Simulation summary

- low-density a-InGaZnO4 (ρ = 5.24 g/cm³), O atom (bonded to 1 In, 1 Ga and 1 Zn; 1.90 Å from the defect) at interstitial H (charge -1; as a hydroxyl; nearest metals Zn at 2.4 Å, Zn at 2.5 Å, Zn at 2.6 Å, In at 3.1 Å and Ga at 3.3 Å): DFT (r2SCAN) (remark: such values missed their lab check; a learned potential made the glass; metals trap two of the electrons, and in HSE06 such forms are almost never as stable as charge +1; includes a lasting rearrangement of the glass) quadrupole coupling C_Q of ¹⁷O -3.56 MHz, field-gradient asymmetry η 0.82